tetragonal Co2HfGa [P4/mmm]
functional: DFT-r2SCAN
Weiss temperature: 314 K
experiment: Co2HfGa (L2_1, Fm-3m): Curie-Weiss temperature = 188 K

tetragonal Rb2KNiF6 [I4/mmm]
functional: r2SCAN+U
Weiss temperature: 0.52 K

monoclinic SrIrVO6 [C2]
functional: DFT-r2SCAN
Weiss temperature: -54 K

tetragonal CaMn2As2 [I4/mmm]
functional: DFT-r2SCAN
Weiss temperature: -2840 K

Nb2CoPt [P4/mmm]
functional: DFT-r2SCAN
Weiss temperature: -172 K

monoclinic CoTa2S6 [C2/m]
functional: r2SCAN+rVV10
Weiss temperature: 112 K

trigonal Y2ZrZn3 [P-3m1]
functional: DFT-r2SCAN
Weiss temperature: -215 K

MoFeGa [P-62m]
functional: DFT-r2SCAN
Weiss temperature: -1350 K